{"compound": "SrIr₅Zn₇", "space_group": "C2", "system": "neutral Ir vacancy defect (Vac_Ir) (next to 4 Ir and 6 Zn), 26-atom cell, from the pure elements", "method": "PET-OMAD-S (machine-learned potential)", "formation enthalpy [eV]": 1.2}
{"compound": "Rb₂LiInF₆", "space_group": "Fm3̄m", "system": "Ba-on-Rb substitution (Ba_Rb), 1 in 8", "method": "r²SCAN+rVV10", "energy of substitution [eV]": -0.4}